Calculated properties

When Ru(acac)3 adsorbed on hydroxylated monoclinic HfO2(-111), with 2.3 terminal OH and 2.3 bridging OH per nm² (0.57 intact molecules per nm²) is calculated with r2SCAN+rVV10 (remark: partly dissociated, with a bond stretched by over 18%), the min. d(O–Hf), adsorbate O to surface Hf is 2.17 angstrom, the min. d(Ru–O), adsorbate Ru to surface O is 1.96 angstrom, the shortest H-bond distance r(H···O), surface-donated is 1.79 angstrom, the largest Δd(Ru-O) on adsorption is 1.911 angstrom, the largest Δd(C-O) on adsorption is 0.033 angstrom and the largest C-C bond length change upon adsorption is 0.020 angstrom.

We ran rev-vdW-DF2 on CH$_3$O* on Si-terminated HfSi(210) (cell axes b < c < a) and found that its minimum bond length from adsorbed-species oxygen to surface hafnium is 1.90 angstrom, its d_C–H of the adsorbed species is 1.10 angstrom and its d_C–O of the adsorbed species is 1.40 angstrom.